DFT results

compound, symmetry, system, functional, remark, result
monoclinic HfSe6SnTa, "Cm, No. 8", at a pressure of 1.5 GPa, r2SCAN+D3(BJ), -, average DOS within approximately ±0.2 eV of the Fermi level 0.227 states/eV per atom
TiMo2, Fd-3m, -, vdW-DF-cx, -, average DOS within approximately ±0.2 eV of the Fermi level 0.585 states/eV per atom
tetragonal Al2Cu2Rh, "P4/m, No. 83", -, mBEEF, doubtful: it relaxed to a cell whose proportions differ from the given one's by over 8%, average DOS within approximately ±0.2 eV of the Fermi level 0.291 states/eV per atom
orthorhombic ordered NaSi0.75Ge0.25, "Pmm2, No. 25", (010) in-plane biaxial strain of +1%, r²SCAN, -, average DOS within approximately ±0.2 eV of the Fermi level 0.262 states/eV per atom; ΔE vs. the undeformed cell 1.267 meV/atom; average in-plane stress (tensile positive) 0.852 GPa
inverse Heusler CoGeMn2, "F-43m, No. 216", (001) in-plane biaxial strain of -0.75%, PBEsol+SOC, doubtful, average DOS within approximately ±0.2 eV of the Fermi level 0.824 states/eV per atom; maximum site-projected spin moment 2.632 Bohr magnetons; maximum absolute local orbital moment 0.026 Bohr magnetons
orthorhombic AuCuY2, "Pmc2_1, No. 26", -, TM, -, average DOS within approximately ±0.2 eV of the Fermi level 0.795 states/eV per atom
Hf3CoNi2Si3, P3m1, -, LAK, "doubtful: the average over energy may be far from the value at the Fermi level itself, and can even change the other way", average DOS within approximately ±0.2 eV of the Fermi level 0.469 states/eV per atom
tetragonal Mo5Nb2, "I4/mmm, No. 139", "+1.6% strain along [110], no Poisson relaxation", GGA-PBEsol, -, average DOS within approximately ±0.2 eV of the Fermi level 0.540 states/eV per atom; ΔE vs. the undeformed cell 4.787 meV/atom; uniaxial tensile stress (negative in compression) 5.798 GPa
tetragonal Zr2Si (dizirconium silicide), "P4/nmm, No. 129", -, HSE12s, -, average DOS within approximately ±0.2 eV of the Fermi level 0.564 states/eV per atom
tetragonal AgBiCu, "I4/mmm, No. 139", -, PBEsol+D3(BJ), -, average DOS within approximately ±0.2 eV of the Fermi level 0.392 states/eV per atom
tetragonal Ga2MoW2, "P4/mbm, No. 127", -, mBEEF, -, average DOS within approximately ±0.2 eV of the Fermi level 0.628 states/eV per atom
tetragonal AlLaMgY, "P4mm, No. 99", -, SCAN, -, average DOS within approximately ±0.2 eV of the Fermi level 0.684 states/eV per atom; mean Fermi velocity ⟨vF⟩ 2.590 10⁵ m/s